DFT results

Calculations on NaInSe₂ in R3̄m with revPBE+D3(BJ) yield a computed band gap of 1.16 eV.